DFT results

Compound	Symmetry	System	Functional	Remark	Formation energy [eV]
FeCl4	Cmmm	neutral iron-on-chlorine antisite defect (1-fold site), supercell of 30 atoms, under chlorine-rich conditions	r2SCAN+rVV10	-	2.04
CdHg6Te7	P1	neutral native mercury interstitial, 28-atom supercell, referenced to the pure elements	DFT-HSE06	doubtful: it includes the strain energy of another functional's geometry	1.66
Zr3Mo3N4	R32	neutral N interstitial, 40-atom cell, from the pure elements	optB88-vdW	doubtful: it includes the strain energy of another functional's geometry	-1.06
GeTe	-	neutral germanium vacancy defect in a sheet, supercell of 36 atoms, under germanium-rich conditions	DFT (LDA)	doubtful: it includes the strain energy of another functional's geometry	1.33
Rb2PtBr2I4	I4/mmm	neutral native rubidium interstitial, 36-atom supercell, referenced to the pure elements	DFT-PBEsol	doubtful	-0.48
Pt2CuIn	I4/mmm	neutral Cu-on-Pt antisite, 32-atom cell, from the pure elements	OFR2	doubtful: it includes the strain energy of another functional's geometry	0.74
TaSn3S4Se4	P2/m	neutral sulfur vacancy defect (next to 3 Sn), 24-atom supercell, referenced to the pure elements	DFT-r2SCAN	doubtful: it includes the strain energy of another functional's geometry	1.95
Mg4LaZn	Pmma	neutral Zn vacancy, 24-atom cell, from the pure elements	DFT-PBEsol	-	0.78
Ta4VMoC4	P-1	neutral carbon vacancy defect (next to 1 Mo, 3 Ta and 2 V), 30-atom supercell, referenced to the pure elements	DFT-PBEsol	-	0.54
delta-LiAlO2	-	neutral oxygen vacancy defect, 40-atom supercell, referenced to the pure elements	revTPSS	doubtful: it includes the strain energy of another functional's geometry	6.90
PdSnS4	C2/m	neutral S-on-Sn antisite, 36-atom cell, from the pure elements	DFT (LDA)	doubtful: it includes the strain energy of another functional's geometry	2.51
Ba2Zn2AsSbF2	P4mm	neutral Sb vacancy, 32-atom cell, from the pure elements	DFT-HSE06	doubtful: it includes the strain energy of another functional's geometry	2.35